Computed values

When a pair of neutral Sr and Tc atoms in vacuum (interaction energy as a fraction of the bare internuclear repulsion, lowest state identified) is calculated with scalar-relativistic r²SCAN (remark: not checked against measurements), the interatomic screening function at 0.3 Å separation is 0.127, the interatomic screening function at 0.35 Å separation is 0.0997, the interatomic screening function at 0.4 Å separation is 0.0809, the interatomic screening function at 0.45 Å separation is 0.0647, the interatomic screening function at 0.5 Å separation is 0.0513 and the interatomic screening function at 0.6 Å separation is 0.0341. When Si–N hydrolysis of SiH₃-NHSiH₃ (H-rich nitride/polysilazane cluster model) in pure water (3 additional explicit water molecules, pure water, associative mechanism) is calculated with DLPNO-CCSD(T)/CBS//B3LYP-D4 plus ωB97M-V/SMD solvation (remark: this method missed its lab check; a structure keeps a stray imaginary mode), the Gibbs energy of the third transition state relative to the separated reactants (Si-N breaks and Si-O breaks, 25 °C) is 96.0 kJ/mol.